HfZrO4 (Pc, #7), complex of strontium replacing hafnium and yttrium replacing hafnium, polar orthorhombic phase, Hf and Zr in alternate (001) planes, charge 0, spin 1/2, about C1 symmetry, nucleus: Sr with 8 O at 2.34 to 2.86 Å, part of the defect, 2.45 Å from the atom with the most spin by PBEsol on HSE06 geometries (remark: a lower, rearranged state exists; the isotropic part lacks core polarization) → isotropic hyperfine interaction constant A_iso for ⁸⁷Sr 0.56 MHz, axial hyperfine constant b(⁸⁷Sr) (with A∥ = a + 2b) -0.59 MHz